Computed values

| Formula | Functional | Result |
|---|---|---|
| RhBe (B2) phase at Be richness 0.6 | VASP (PBEsol) | area fraction of the dominant facets 79.8 %; average WF 4.21 eV; averaged surface stress -0.248 N/m |
| TiRe (B2) phase at Re richness 0.26 | PBE surface energies in the Wulff construction | area fraction of the dominant facets 91.0 % |
| AgZn (B2) phase at Zn richness 0.32 | Our DFT code (PBE, five facets) | area fraction of the dominant facets 51.6 %; average WF 4.41 eV; work function spread 161 meV; averaged surface stress 1.66 N/m |